Hf$_3$Co$_3$Ga (space group Cmcm), neutral antisite Hf on the Ga sublattice, 42-site supercell, all Δμ = 0 relative to the elemental phases by DFT-PBEsol => formation energy E$_f$ 1.30 eV